| Formula | Case | Theory | Remark | Result |
|---|---|---|---|---|
| Ge-N bond-breaking reaction in wet etching of an oxidized germanium nitride surface (modeled as the cluster GeF₃-NHGe(OH)₃) by aqueous H₃PO₄ | 3 further explicit waters, etchant at 1 mol/L, associative path | LC-ωPBE-D3(BJ)/SMD//B3LYP-D4 | this method missed its lab check; in ωB97M-V/SMD it lies below a neighboring minimum, so is no barrier from that side | Gibbs energy of the third transition state relative to the separated reactants (Ge-O forms, 25 °C) -9.3 kJ/mol |
| Si-H scission in the SiGe cluster model SiH(GeH₃)₂-H by H2O, assisted by NH₃, in water | 3 further explicit waters, etchant at 1 mol/L, associative path | ωB97M-V/C-PCM//B3LYP-D4 | this method missed its lab check; in ωB97M-V/SMD it lies below a neighboring minimum, so is no barrier from that side | Gibbs energy of the third transition state relative to the separated reactants (H transfer, 25 °C) 105.6 kJ/mol |
| Si–O bond scission in Si(OSiH₃)F₂-OSiH₃, a molecular model of SiO₂, via acidic hydrolysis with H₃O⁺ in water | 2 further explicit waters, etchant at 1 mol/L, associative path | ωB97M-V/SMD//B3LYP-D4 | this method missed its lab check; probably too high, as the hydronium must stay beside the bond | Gibbs energy of the third transition state relative to the separated reactants (Si-O breaks and H transfer, 25 °C) 83.7 kJ/mol; Gibbs energy of the product complex relative to the separated reactants (25 °C) 50.7 kJ/mol |
| the aqueous cleavage of the Sn-O bond of Sn(OH)3-OSn(OH)3 (a cluster model of SnO2) by H2O2 (keeping its O-O bond) | 3 further explicit waters, etchant at 1 mol/L, a path on which the metal first binds the new group | ωB97M-V/C-PCM//B3LYP-D4 | this method missed its lab check; includes the metal's uptake of water; the metal may hold too few waters; forms with a further bridge, which can be much lower, were left out | Gibbs energy of the third transition state relative to the separated reactants (Sn-O breaks, 25 °C) -48.2 kJ/mol; Gibbs energy of the product complex relative to the separated reactants (25 °C) -49.1 kJ/mol |